Computed values

At the HSE06 hybrid DFT level, C6H16Cl2N2 (P21/c) shows a theoretical band gap of 7.0 eV.
According to HSE06 hybrid DFT, Rb2LiAl3H12 (R-3m) has a theoretical band gap of 4.2 eV.
According to HSE06 hybrid DFT, Fr2LiCeCl6 (Fm-3m) has a theoretical band gap of 4.8 eV.
According to HSE06 hybrid DFT, Sn5Te4S (I4/mmm) has a theoretical band gap of 0.0 eV.
According to HSE06 hybrid DFT, Ag2Cl3 (C2/c) has a theoretical band gap of 0.0 eV.
According to HSE06 hybrid DFT, Sr3Ce2HfAs6 (C2/m) has a theoretical band gap of 0.7 eV.
At the HSE06 hybrid DFT level, NiTeF2 (R-3m) shows a theoretical band gap of 0.0 eV.
At the r2SCAN meta-GGA level, K4Rh3IrSe8 (R-3m) shows a theoretical band gap of 1.0 eV.
According to HSE06 hybrid DFT, C6H16Br4CuN2 (P-1) has a theoretical band gap of 2.2 eV.
According to r2SCAN meta-GGA, Mg4HfPd15 (P4/mmm) has a theoretical band gap of 0.0 eV.
According to r2SCAN+rVV10, C16H10N4 (P21/c) has a theoretical band gap of 2.2 eV.
At the HSE06 hybrid DFT level, CaPtSi (Pnma) shows a theoretical band gap of 0.0 eV.
According to HSE06 hybrid DFT, LiAl(SeO4)2 (C2/m) has a theoretical band gap of 5.2 eV.
According to r2SCAN+rVV10, Rb2HfS4 (Pbca) has a theoretical band gap of 2.4 eV.
At the HSE06 hybrid DFT level, C12H6Li2O4 (P21/c) shows a theoretical band gap of 3.3 eV.
At the HSE06 hybrid DFT level, TiNbMoAl (F-43m) shows a theoretical band gap of 0.0 eV.
At the HSE06 hybrid DFT level, BiHfIrO6 (P-31c) shows a theoretical band gap of 0.8 eV.
According to HSE06 hybrid DFT, MgZrN2 (Pnma) has a theoretical band gap of 2.4 eV.
According to HSE06 hybrid DFT, K2CrNpTe4 (P2/m) has a theoretical band gap of 0.5 eV.
At the HSE06 hybrid DFT level, RbInCrBr6 (P312) shows a theoretical band gap of 0.9 eV.
According to HSE06 hybrid DFT, CeAu4Si2 (Cmmm) has a theoretical band gap of 0.0 eV.
At the GW (G₀W₀@r2SCAN) level, MgF2 (Pa-3) shows a theoretical band gap of 12.3 eV. Experimentally, MgF2 (P42/mnm) has a band gap of 12.0 eV.
At the HSE06 hybrid DFT level, Li3PaI7 (Cm) shows a theoretical band gap of 3.2 eV.
According to HSE06 hybrid DFT, Ca5Si2N6 (C2/m) has a theoretical band gap of 3.7 eV.
According to HSE06 hybrid DFT, Na3Y2MoO6 (C2/m) has a theoretical band gap of 3.3 eV.
At the HSE06 hybrid DFT level, LiAgTeCl6 (P-31c) shows a theoretical band gap of 3.1 eV.
According to HSE06 hybrid DFT, AgBiF5 (C2/c) has a theoretical band gap of 1.4 eV.
According to r2SCAN+rVV10, NaYAt4 (P2/m) has a theoretical band gap of 2.2 eV.
At the r2SCAN+rVV10 level, C6H2CdN2O4 (P21/c) shows a theoretical band gap of 3.0 eV.
At the r2SCAN meta-GGA level, La6InGe2S14 (P3) shows a theoretical band gap of 0.0 eV.
At the r2SCAN+rVV10 level, C12H16N6O20Zn (P-1) shows a theoretical band gap of 2.0 eV.
At the r2SCAN meta-GGA level, FeRh4IrPt2 (P2/m) shows a theoretical band gap of 0.0 eV.